r2SCAN on r2SCAN+rVV10 geometries predicts that a vacuum-separated HfO₂ (100) slab containing 8 cation planes and constructed from the tetragonal structure (space group P42/nmc) (Miller indices referred to a 3.6 × 3.6 × 5.2 Å cell, 3 HF adsorbed per 37 Å² surface cell on each side) (remark: not checked against measurements; it may have no barrier to the lower form; sensitive to the arrangement of H; only metastable) has a size of the vacuum-level shift from one face to the other of 0.00 eV.

PBEsol on r2SCAN+rVV10 geometries gives a freestanding (010)-oriented ZrO₂ thin film 6 cation layers thick, cut from the ferroelectric orthorhombic Pca2_1 phase (c as the polar axis, uptake of 1 HCl per surface in a 27 Å² cell) (remark: not checked against measurements; sensitive to the arrangement of H) a size of the vacuum-level shift from one face to the other of 0.00 eV.